{"formula": "β-Si3N4", "sg": "P63/m", "case": "P on Si's site next to a vacancy of N, charge -3, spin 1/2, on the N site with 3 Si at a mean 1.74 Å, about Cs symmetry, nucleus: Si with 4 N at 1.72 to 1.74 Å, 4.52 Å from the atom with the most spin, mean of 2 alike", "xc": "DD-PBE0 on HSE06 geometries", "remark": "its atoms moved far from the named sites; the isotropic part lacks core polarization", "Si-29 contact hyperfine constant [MHz]": -15.3, "anisotropic HF interaction constant b for ²⁹Si (defined by A∥ = a + 2b) [MHz]": -1.12}